Simulation summary

splitting of IrH(CO)3* into co-products IrH(CO)2* and CO* on the (111) face of iridium was studied in rev-vdW-DF2, where its Ir-C distance in the transition state (breaking bond) equals 2.43 Å, its magnitude of the transition state's imaginary frequency (rigid slab) equals 100 cm-1, its net Bader charge on the adsorbate in the transition state equals -0.07 e and its zero-point correction to the forward barrier equals -0.01 eV.
the reaction Ir(C2H4)(Cp)* → Ir(C2H4)* + (Cp)* on Al/Ir-terminated IrAl(110) was studied in rev-vdW-DF2, where its Ir-C distance in the transition state (breaking bond) equals 2.63 Å, its magnitude of the transition state's imaginary frequency (rigid slab) equals 24 cm-1, its net Bader charge on the adsorbate in the transition state equals -1.29 e and its zero-point correction to the forward barrier equals -0.04 eV.
Within rev-vdW-DF2, Ir(CH2CHCH2)2(CH2CHCH) dissociation into Ir(CH2CHCH2)2 and CH2CHCH on the Si-terminated (011) surface of IrSi (lattice axes b < a < c) is found to have a Ir-C distance in the transition state (breaking bond) of 2.73 Å, a magnitude of the transition state's imaginary frequency (rigid slab) of 190 cm-1, a net Bader charge on the adsorbate in the transition state of -2.69 e and a zero-point correction to the forward barrier of -0.04 eV.